First-principles data

## Ca2HfO6Sn (Fm-3m, no. 225)
PBE results
energy of formation: -2.7 eV per atom